DFT results

crystal  symmetry  case  functional  remark  result
aqueous [Hf(C6H4O2)(OH)4]²⁻  -  octahedral, singlet, ligand bound by 2 phenolic O; ligand, in any protonation state: catecholate  ωB97M-V/SMD//B3LYP-D4 with no outer waters  -  intrinsic atomic orbital (IAO) charge of the Hf atom 1.65 e; intrinsic atomic orbital charge on the catecholate ligand -1.34 e; ⟨q_IAO⟩ of the OH ligands -0.58 e; most positive IAO partial charge among the hydrogen atoms 0.379 e
zirconium trialuminide (Al3Zr)  I4/mmm  point defect Ru_Al, D0_23-ordered, aluminum site at Wyckoff 4e  RPBE  not checked against measurements  relative formation energy of Ru (most stable site = 0) under extreme Al-rich conditions, at which a native defect forms at no energy cost 1.79 eV; relative formation energy of Ru (most stable site = 0) under extreme Zr-rich conditions, at which a native defect forms at no energy cost 0.37 eV; formation energy relative to the most stable Ru site, at the midpoint of the chemical potential range 0.37 eV
clean Ru(0001)  -  tetrakis(dimethylamido)hafnium adsorbed on a full inhibitor layer of butylphosphonic acid (bound by BuPO3H2 → PC4H10O3* + ½ H2; 5.7 per nm²), 1.57 nm² surface unit cell  transition-state theory on r2SCAN+rVV10  not checked against measurements; the reference layer relaxed to a lower form; with estimated vibrations  Arrhenius E_des for intact molecular desorption at 250 °C 0.67 eV; log10 of the frequency factor for molecular desorption in s⁻¹ at 250 °C 19.1; log10 k_des (k_des in s⁻¹) for desorption of the intact molecule at 150 °C 11.1; log10 k_des (k_des in s⁻¹) for desorption of the intact molecule at 250 °C 12.7
Pd  Fm-3m  C migration by the interstitial mechanism  r2SCAN+rVV10 on rescaled r2SCAN geometries  the same calculation in r2SCAN missed its lab check on diffusivities; run without spin, though r2SCAN would give the crystal moments  Em (3D diffusion, without ZPE) 1.26 eV; activation energy for three-dimensional migration including r2SCAN zero-point energy 1.26 eV
bimolecular gas-phase exchange SiHCl3 + Si2H6 → SiH2Cl2 + SiH3SiH2Cl  -  -  PBE0-D3(BJ)//ωB97X-D3(BJ)  not checked against measurements  H(TS) − H(separated reactants) at 298 K on the singlet (S = 0) surface 164.5 kJ mol⁻¹
low-density a-InGaZnO4 model with ρ = 5.53 g·cm⁻³  -  In atom (with a share of the trapped electrons; neighbours O at 2.07, 2.28, 2.29 and 2.37 Å; nearest metal Zn at 2.73 Å; 2.83 Å from the defect) at interstitial H (charge -1; as a hydroxyl; nearest metals Zn at 2.4 Å, Ga at 2.4 Å, Ga at 2.5 Å, Ga at 2.6 Å and In at 2.7 Å)  HSE06 on r2SCAN geometries  such values missed their lab check, which had only other elements; a learned potential made the glass; metals trap two of the electrons, and in HSE06 such forms are almost never as stable as charge +1; includes a lasting rearrangement of the glass  ¹¹⁵In nuclear quadrupole coupling constant (C_Q) -359 MHz; η (EFG) 0.21
W  Im-3m  in shear on (001) along [100], other stresses relaxed  r2SCAN  -  relative volume change at 21% shear strain 2.4 %; relative volume change at 23.7% shear strain 3.1 %; relative volume change at 24.5% shear strain 3.3 %; relative volume change at 25.4% shear strain 3.5 %; relative volume change at 26.2% shear strain 3.8 %; relative volume change at 28% shear strain 3.6 %
germanium (Ge)  -  point defect Al_Ge, most favourable atomic arrangement for each defect charge  r2SCAN  -  relaxation volume for q = -1, EF at the VBM 2.3 Å3; relaxation volume of the defect with charge -1, electron chemical potential at the CBM -5.1 Å3; gradient of formation energy against tensile biaxial strain, (001) plane, charge -1, p-type limit (EF at VBM) -14 meV/%; strain derivative of the defect formation energy under uniaxial tension along [110], charge state -1, Fermi level at the VBM -7 meV/%
wurtzite cadmium monosulfide  P6_3mc  point defect Y_Cd  DD-RSH-CAM + a hydrogenic model with r2SCAN's band mass  this method missed its lab check  E(+/0) - E_VBM 2.78 eV; E_CBM - E(+/0) 0.03 eV
gaseous PHF  -  name: fluorohydridophosphorus  ωB97X-D3(BJ)  -  harm. freq. (mode 1/3, ascending) 844 cm⁻¹; harm. freq. (mode 2/3, ascending) 984 cm⁻¹; harm. freq. (mode 3/3, ascending) 2378 cm⁻¹
HfO2/SiO2 stack on Si(110)  -  Si dangling bond (backed by three Si, a centre of the Pb family) near the interface, in the silicon layer, 0.9 Å away from interface 4 with SiO2, bottom (110) face  HISS  one site in one model; the same calculation in HSE06 failed its lab check  effective electron correlation energy, U_eff, of the defect in charge state 0 1.09 eV
dinickel silicide (Ni2Si)  Pnma  point defect Si_Ni, Ni site, Wyckoff 4c, nearest neighbor Si, dNN = 2.29 Å  r2SCAN  -  point-defect relaxation volume from a 192-site supercell calculation 3.9 Å3; minimum interatomic distance between the defect atom and Ni 2.41 Å; off-center displacement of the Si defect atom 0.09 Å; Bader charge on the Si point-defect atom 0.19 e
C  Fd-3m  In on C's site  DD-RSH-CAM  not converged with the cell's size; this method missed its lab check on levels  emission linewidth at 300 K for electron capture by the 0 charge state 0.35 eV
gas-phase ion-pair formation e⁻ + ReO2(NMe2) → ReO(NMe2)⁺ + O⁻ + e⁻  -  -  CCSD(T)//ωB97X-D3(BJ)  not checked against measurements; some of this molecule's thresholds have a large triples correction  minimum energy thermochemically required for the reaction at 0 K 13.29 eV
bare wz-ZnO(10-10) surface  -  reaction HfCl3* → HfCl2* + Cl* (further dissociation; following HfCl4 → HfCl3* + Cl*; the grafted Hf is bonded to three O of the surface), surface cell area 1.34 nm²  ωB97M-V//r2SCAN+rVV10  not checked against measurements  Ea 0.06 eV; energy barrier of the reverse step 0.50 eV
a-HfO2 (6.7 OH/nm²)  -  surface Hf atom (bonded to 7 O, and to O of the adsorbate; 3.7 Å below the adsorbate-free surface's top heavy atom) beside reacted HCOOH (split into CHO2 (on Hf) and H (on O)), adsorbed at a surface density of 0.84 × 10¹⁴ per cm²  HSE06 ΔSCF on r2SCAN+rVV10 geometries  its lab check passed, but had no case like this; one small patch, and a learned potential made the glass; its calibration, in a metal, may not carry over; other products may be lower; less sure for a transition metal in a compound  Hf 4f7/2 BE (vs. E_vac of the adsorbate-free surface, one-point calibration to experiment) 20.95 eV
amorphous Ga-Zn mixed oxide with a molar Ga-to-Zn ratio of 5:1  -  Ga atom (neighbours O at 1.81, 1.84, 1.85 and 1.86 Å; nearest metal Ga at 2.82 Å; 2.36 Å from the defect) at an O vacancy holding two H (charge +1; as two H on metals; the missing O was bonded to 2 Ga and 2 Zn; nearest metals Ga at 2.0 Å, Zn at 2.0 Å, Zn at 2.3 Å, Ga at 2.4 Å and Ga at 3.3 Å)  HSE06 on r2SCAN geometries  a learned potential made the glass; this method's Ga and In couplings were 30 to 70% too small in two measured radicals; the isotropic part lacks core polarization; this form is never the stable one in HSE06  ⁶⁹Ga isotropic hyperfine coupling constant -24.3 MHz; gallium-69 principal hyperfine value of least magnitude -21.7 MHz; intermediate-magnitude principal value of the ⁶⁹Ga hyperfine tensor -25.3 MHz; largest-magnitude principal value of the ⁶⁹Ga hyperfine tensor -26.1 MHz
gaseous RhS⁻  -  triplet, anion of: rhodium monosulfide  ωB97M-V//ωB97X-D3(BJ)  the singlet is spin-contaminated, so the true gap is probably about twice this  singlet energy relative to the triplet (without ZPE) 0.28 eV
the product complex of the gas-phase silylation WOF4 + SiH4 → WO(SiH3)F3 + HF  -  singlet  ωB97M-V//ωB97X-D3(BJ)  not checked against measurements  enthalpy relative to the separated reactants at 298 K 97.9 kJ mol⁻¹
[VOCl2(H2O)3]+ (solvent: water)  -  distorted octahedron, spin multiplicity 1  ωB97M-V/SMD//B3LYP-D4 with no outer waters  -  highest occupied orbital eigenvalue εH -11.089 eV; orbital energy of the possibly diffuse LUMO -2.640 eV; solvation free energy (continuum model) -366.7 kJ mol⁻¹; dipole moment relative to the centre of mass 14.87 D
the gas-phase reaction Ru(Me-amd)3 + H2O → Ru(OH)(Me-amd)2 + HMe-amd  -  Me-amd: N,N'-dimethylacetamidinato  PBE0-D3(BJ)  not checked against measurements  ΔH(298 K) of reaction 102.9 kJ mol⁻¹; molar reaction entropy Δ_rS_m at 298 K and 1 bar 49 J/(mol K)
two-step thermal ALD of Rh on Rh(111), with a [RhCl(PF3)2]2 dose followed by a HCHO dose  -  doses: 10 Pa for 2 s then 100 Pa for 10 s, with 5 s purges  a mean-field microkinetic model on rev-vdW-DF2 (worse than guessing on published processes)  this model missed its lab check; the film may be impure; the window has gaps  T_min of the ALD window (scan range 50–400 °C) 125 °C; top of the ALD temperature window over a 50 to 400 °C sweep 400 °C
non-crystalline SiO2 carrying 4.1 Si-CH3 moieties per nm²  -  etch step (*O)2Si(CH3)2 + H2O(g) → (*O)Si(CH3)2(OH) + *OH (H2O breaking the Si-O back bond), Si site with initial bond lengths Si-O 1.64, 1.65 Å and Si-C 1.84, 1.85 Å, breaking the 1.64 Å bond, 1.45 nm² cell  r2SCAN+rVV10  may include the release of crowding strain; one patch of a glass that a learned potential made; one site of one small amorphous model; charges from the smooth valence density  q_Bader summed over the atoms from the gas (adsorbed product state) -0.12 e
gaseous AlF3(C2H4)  -  name: (ethylene)trifluoroaluminium  binary-encounter-Bethe (BEB) theory on Hartree-Fock orbitals with an ωB97M-V threshold  not checked against measurements  total electron ionization cross section at 200 eV 8.06 Å²; total electron ionization cross section at 500 eV 5.13 Å²; total electron ionization cross section at 1000 eV 3.22 Å²
an adatom of Cr on free-standing monolayer 2H-WS2  -  -  rev-vdW-DF2  not checked against measurements  binding energy of the free neutral atom to the sheet (positive if bound) 1.09 eV
hydroxylated α-Al2O3(0001) with a bridging OH density of 15.3 nm⁻²  -  band of the skeletal bend at Al bonded to six O (mixed with the Hf-O stretch of O bonded to two Al and Hf; Al-O stretch of O bonded to two Al and Hf; one mode per cell) at the reacting site before the step O-H* + O-HfCl3* → (O)2HfCl2* + HCl (earlier: HfCl4 binds at O-H and loses Cl as HCl), 1.4 nm² supercell  PBEsol  not checked against measurements; rough, from few k-points  infrared band strength per cell, summed over the two in-plane axes 350 km/mol
β-Si3N4(0001) with 6.0 OH/nm² and 6.0 NH/nm²  -  reaction O-H* + HfI4 → O-HfI3* + HI, 1.50 nm² surface unit cell, gas-phase pressure of 10 Pa  transition-state theory on optB88-vdW//r2SCAN+rVV10  r2SCAN+rVV10 missed its lab check on sticking probabilities; a lower path may exist; the slab has a lower form  lg(k_rev/s⁻¹), T = 250 °C 3.1; lg of the reactive collision probability at the surface at 250 °C -4.4
hydroxylated m-ZrO2(-111) with 4.5 bridging OH/nm²  -  reaction O-H* + HfCl4 → O-HfCl3* + HCl at a full inhibitor layer of butylphosphonic acid (bound by BuPO3H2 + OH* → PC4H10O3* + H2O; 4.5 per nm²), less one molecule per cell,, 1.33 nm² surface unit cell, gas-phase pressure of 10 Pa  transition-state theory on rev-vdW-DF2//r2SCAN+rVV10  not checked against measurements; from a constrained structure, not a true saddle; other bonds change too; the reference layer relaxed to a lower form; the separated products may be too high; the true top may be higher; with estimated vibrations  log10 of net reaction events per site per second at 150 °C, disregarding competing reactions -7.2; log10 of net reaction events per site per second at 250 °C, disregarding competing reactions -5.9; log10 of net reaction events per site per second at 350 °C, disregarding competing reactions -5.0
the gas-phase reaction Zr(NMe2)3(hfac) → Zr(NMe2)3 + hfac  -  hfac: hexafluoroacetylacetonato  PBE0-D3(BJ)  not checked against measurements  BDE at 298 K 518.4 kJ mol⁻¹; molar reaction entropy Δ_rS_m at 298 K and 1 bar 213 J/(mol K)
gas-phase reaction SiMe3(nPr) → SiMe3 + nPr  -  -  CCSD(T)//PBE0-D3(BJ)  -  BDE at 298 K 371.3 kJ mol⁻¹
atomic N adsorbed on Ru/Si-terminated CsCl-type RuSi(110)  -  -  optB88-vdW//rev-vdW-DF2  the same calculation in rev-vdW-DF2 missed its lab check  formation energy referenced to gas-phase NH3 and H2 0.68 eV
Ge-Ge bond breaking by HF in aqueous germanium etching (cluster model Ge(GeH3)2(OH)-GeH3)  -  reactants plus 3 explicit H2O, etchant conc. 1 M, direct non-adduct route  ωB97M-V/SMD//B3LYP-D4  this method missed its lab check; ωB97M-V's barriers for Ge and SiGe are far above those from measured etch rates  Gibbs free energy barrier at 25 °C (largest rise from the reactants or any preceding minimum) 135.7 kJ mol⁻¹; log₁₀(k_TST/s⁻¹) per bond (25 °C, [etchant] = 1 M) -11.0; common logarithm of the per-bond second-order rate constant k2 in L mol⁻¹ s⁻¹ (Eyring theory, 25 °C, infinite dilution) -11.0